O dangling bond backed by one Hf near the amorphous HfO2/monolayer WS2 interface, distance from interface 1 into the amorphous HfO2: 2.0 Å
functional: HSE06+D3(BJ)
remark: one site in one model; shallow levels aren't counted
most stable charge state for E_F at the valence band maximum of monolayer WS2: 1 e
charge state with the lowest formation energy for E_F at the CBM of ML WS2: -1 e